Li3Ga(BO3)2 in P-1 / r2SCAN meta-GGA / mean Bader charge (Li) 0.90 e / mean Bader charge (Ga) 1.97 e / mean Bader charge (B) 2.42 e / mean Bader charge (O) -1.58 e
NaBeSb in P63/mmc / r2SCAN meta-GGA / mean Bader charge (Na) 0.84 e / mean Bader charge (Be) 1.45 e / mean Bader charge (Sb) -2.29 e
SrBiPtO₆ in P312, No. 149 / r2SCAN meta-GGA / mean Bader charge (Sr) 1.70 e / mean Bader charge (Bi) 2.49 e / mean Bader charge (Pt) 1.87 e / mean Bader charge (O) -1.01 e
La2ZrRh4As3 in P-4m2 / r2SCAN meta-GGA / mean Bader charge (La) 1.53 e / mean Bader charge (Zr) 1.48 e / mean Bader charge (Rh) -0.71 e / mean Bader charge (As) -0.57 e
W₄Pt₅Cu in P4/mmm, No. 123 / r2SCAN meta-GGA / mean Bader charge (W) 0.88 e / mean Bader charge (Pt) -0.76 e / mean Bader charge (Cu) 0.29 e
BaMgPd₂In₄ in Amm2, No. 38 / r2SCAN meta-GGA / mean Bader charge (Ba) 1.14 e / mean Bader charge (Mg) 1.44 e / mean Bader charge (Pd) -1.16 e / mean Bader charge (In) -0.07 e
TiZn6 in R-3m / r2SCAN meta-GGA / mean Bader charge (Ti) 1.27 e / mean Bader charge (Zn) -0.21 e
Sm3Ru2Ge2 in Pbcm / r2SCAN meta-GGA / mean Bader charge (Sm) 1.38 e / mean Bader charge (Ru) -1.14 e / mean Bader charge (Ge) -0.93 e
TlCdAsBr₆ in P312, No. 149 / r2SCAN+rVV10 / mean Bader charge (Tl) 0.72 e / mean Bader charge (Cd) 1.09 e / mean Bader charge (As) 1.07 e / mean Bader charge (Br) -0.48 e
CoNi₈Rh₄ in C2/m, No. 12 / r2SCAN meta-GGA / mean Bader charge (Co) 0.33 e / mean Bader charge (Ni) 0.10 e / mean Bader charge (Rh) -0.29 e
Ac₂FeCrO₆ in P4/mmm, No. 123 / r2SCAN+U / mean Bader charge (Fe) 1.90 e / mean Bader charge (Cr) 1.85 e / mean Bader charge (Ac) 2.28 e / mean Bader charge (O) -1.38 e
Mg2In2Te5 in P-3m1 / r2SCAN+rVV10 / mean Bader charge (Mg) 1.64 e / mean Bader charge (In) 0.81 e / mean Bader charge (Te) -0.98 e
Cu₂PdGe in Fmmm, No. 69 / r2SCAN meta-GGA / mean Bader charge (Cu) 0.13 e / mean Bader charge (Pd) -0.40 e / mean Bader charge (Ge) 0.15 e
Ba6RhP2I3 in C2/m / r2SCAN+rVV10 / mean Bader charge (Ba) 1.30 e / mean Bader charge (Rh) -1.59 e / mean Bader charge (P) -1.86 e / mean Bader charge (I) -0.82 e
Bi4(P2Se6)3 in P21/c / r2SCAN+rVV10 / mean Bader charge (Bi) 1.20 e / mean Bader charge (P) 0.40 e / mean Bader charge (Se) -0.40 e
TiSnTe₃ in Pnma, No. 62 / r2SCAN+rVV10 / mean Bader charge (Ti) 1.52 e / mean Bader charge (Sn) 0.68 e / mean Bader charge (Te) -0.73 e
CaAg₂Zn₉ in R3̄m, No. 166 / r2SCAN meta-GGA / mean Bader charge (Ca) 1.35 e / mean Bader charge (Ag) -0.18 e / mean Bader charge (Zn) -0.11 e
C4H2CsN3O4 in P21/c / r2SCAN+rVV10 / mean Bader charge (Cs) 0.91 e / mean Bader charge (C) 1.12 e / mean Bader charge (O) -1.26 e / mean Bader charge (N) -0.53 e / mean Bader charge (H) 0.61 e
VWMnCo₉ in R3m, No. 160 / r2SCAN meta-GGA / mean Bader charge (V) 1.05 e / mean Bader charge (W) 0.63 e / mean Bader charge (Mn) 0.63 e / mean Bader charge (Co) -0.26 e
TiRhZn₂ in Pmmn, No. 59 / r2SCAN meta-GGA / mean Bader charge (Ti) 1.42 e / mean Bader charge (Rh) -1.17 e / mean Bader charge (Zn) -0.12 e
Zr₂S in Pnma, No. 62 / r2SCAN meta-GGA / mean Bader charge (Zr) 0.83 e / mean Bader charge (S) -1.66 e
C8H13F2N3O3S in P21 / r2SCAN+rVV10 / mean Bader charge (C) 0.67 e / mean Bader charge (H) 0.29 e / mean Bader charge (O) -1.19 e / mean Bader charge (N) -1.32 e / mean Bader charge (S) 0.01 e / mean Bader charge (F) -0.81 e
KRu(PO₄)₂ in P1̄, No. 2 / r2SCAN meta-GGA / mean Bader charge (K) 0.91 e / mean Bader charge (Ru) 2.28 e / mean Bader charge (P) 3.86 e / mean Bader charge (O) -1.36 e
Zn2PbAs2 in P-3m1 / r2SCAN meta-GGA / mean Bader charge (Zn) 0.58 e / mean Bader charge (Pb) 0.79 e / mean Bader charge (As) -0.97 e